Q: What does LDA give for In₂TlRbCl₄ (P2/m, No. 10) (remark: without LO-TO splitting)?
A: The maximum zone-center phonon frequency (no LO-TO splitting) is 161 1/cm.

Task: estimate the GGA-PBEsol result for BiY₂SbSe₆ (Pm, No. 6).
Answer: hole conductivity effective mass (directional harmonic mean) 0.667 m_0, arithmetic mean of the Voigt and Reuss shear moduli 24.28 GPa, isotropic Young's modulus in the Voigt–Reuss–Hill (VRH) scheme 63.40 GPa, Poisson's ratio from the Hill-averaged bulk and shear moduli 0.306 and longitudinal wave speed cL in a polycrystal 3.708 km/s